| Compound | Symmetry | System | Method | Remark | Result |
|---|---|---|---|---|---|
| clean AlAs(001)-c(4×4)β | - | reaction InCH3(g) → InCH3* (adsorption of a growth species), 1.28 nm² cell | r2SCAN+rVV10 | a bond of the slab itself opens; its k-points omit Γ, so the gap may be too wide | E_HOMO (vs. vacuum) of the slab before adsorption -5.33 eV; LUMO level of the slab before adsorption (vacuum level = 0) -4.16 eV; vacuum-aligned HOMO energy of the slab with the molecule adsorbed -4.87 eV; LUS of the slab with the adsorbed molecule vs. E_vac -4.00 eV |
| amorphous 3:1:2 indium-gallium-zinc oxide | - | O atom (bonded to 1 In, 1 Ga and 1 Zn; 2.89 Å from the defect) at an O vacancy holding one H (charge +1; as H on metal; the missing O was bonded to 3 In and 1 Ga; nearest metals Ga at 1.9 Å, In at 2.2 Å, In at 2.3 Å, In at 2.7 Å and Zn at 3.0 Å) | r2SCAN meta-GGA | such values missed their lab check; a learned potential made the glass | nuclear quadrupole coupling constant C_Q of ¹⁷O 5.86 MHz; η (EFG) 0.30 |
| splitting of chemisorbed AlClI into adsorbed AlCl and an iodine adatom on Al-terminated Ni2Al3(10-11) | - | - | rev-vdW-DF2 | this method missed its lab check | forward barrier E_a,fwd, referenced to the adsorbed reactant 0.13 eV |
| (111) face of bare gold | - | ordered monolayer of the amine C8H19N (R-NH2 → RNH2*, R = octyl), 5.49 molecules per nm², 2 per cell | rev-vdW-DF2 | this kind of calculation missed its lab check; without the herringbone reconstruction; not every molecule is bonded to the surface | coating thickness t (highest atom of the surface before coating to highest atom of the monolayer, H ignored) 11.8 Å |
| cluster of 3 Ag atoms on α-cristobalite SiO2(101) terminated by 2.4 OSi(CH3)3 and 2.4 OH groups per square nanometer | - | lowest flat-lying form | r2SCAN+rVV10 | may include a change of the surface itself; an atom lies within the surface; the flat form isn't level | shortest Ag-Ag distance in the cluster 2.56 Å; nearest-neighbor distance to a surface H atom 2.16 Å; Bader net charge on the supported cluster (positive = electron-deficient) 0.09 e; total Hirshfeld spin moment of the cluster 0.7 μ_B; cluster–support adhesion energy, E_adh (gas-phase cluster fixed in the adsorbed geometry as reference, positive for binding) 1.25 eV |
| gas-phase ligand exchange between BHBr2 and AlH3 to form BH2Br and AlH2Br | - | - | collision theory for hard spheres 5 Å across | not checked against measurements; no saddle was found, and the real rate may be far lower; the pair may be trapped as a complex | decadic logarithm of an upper limit on the reaction rate constant in cm³ per molecule per second at 100 °C in the high-pressure limit -9.4; decadic logarithm of an upper limit on the reaction rate constant in cm³ per molecule per second at 200 °C in the high-pressure limit -9.3; decadic logarithm of an upper limit on the reaction rate constant in cm³ per molecule per second at 300 °C in the high-pressure limit -9.3; decadic logarithm of an upper limit on the reaction rate constant in cm³ per molecule per second at 400 °C in the high-pressure limit -9.2 |
| diamond cubic Si | Fd-3m | Bi on Si's site next to interstitial N, charge +1, spin 1/2, about Cs symmetry, nucleus: Si with 4 Si at 2.34 to 2.36 Å, 3.73 Å from the atom with the most spin, mean of 2 alike | PBEsol on HSE06 geometries | sensitive to the k-mesh; the isotropic part lacks core polarization | ²⁹Si Fermi contact term -14.4 MHz; axial component b of the ²⁹Si hyperfine tensor (A∥ = a + 2b) -2.83 MHz |
| layered hexagonal phase of ZnO with a beryllium cation fraction of 8.33%, constrained to stay flat | - | clamped to the wurtzite phase's (0001) plane at +3% biaxial strain, one quasi-random Zn44Be4O48 cell | GGA-PBEsol | not checked against measurements | ΔE relative to the wurtzite film 133.4 meV per formula unit |
| SiHI3(ads) on CoSi2(110) with Co/Si termination | - | - | optB88-vdW//rev-vdW-DF2 | the same calculation in rev-vdW-DF2 missed its lab check; some starts fell apart, so it may be short-lived | chemisorption or physisorption energy (negative if bound) -1.15 eV; E_f [HI(g)/SiH4(g)/H2(g) reference] -3.22 eV |
| S diffusion along the Σ9 (114)[1-10] symmetric tilt grain boundary in fcc Cu | - | - | GGA-PBEsol | the same calculation in r2SCAN missed its lab check | substitutional S energy relative to the most stable S site there 0.00 eV; excess energy of the S_Cu–V_Cu defect complex over the most favorable S state there 0.61 eV; E(S interstitial or interstitialcy) − E(most stable S state there) 0.95 eV |
| beta-MoSi2 | P6222 | interstitial P, with the pure elements as reservoirs | HSE06 hybrid DFT | an unsure finite-size correction; a lower state may be missing; not checked against measurements | E_f(q = +1, E_F = E_VBM) 6.85 eV |
| reaction Ru(cymene)(chd)* → Ru(cymene)* + chd* on Ru(10-15) precovered with 0.6 cymene per nm² | - | 1.69 nm² cell, chd: 1,3-cyclohexadiene, cymene: p-cymene | harmonic transition-state theory on r2SCAN+rVV10//rev-vdW-DF2 | the same calculation in rev-vdW-DF2 missed its lab check on clean surfaces' barriers; the barrier may be far too high, as the path may not begin at the reactant's lowest pose; the layer rearranges into a higher form than its reference, and a lower one may exist; close to its periodic image, so may depend on the cell's size; the search may have missed a lower arrangement of the layer; may be too fast, as any rise to the separated fragments isn't counted | base-10 logarithm of the reaction probability per incident gas molecule at 300 °C, if not blocked by the layer 0.0 |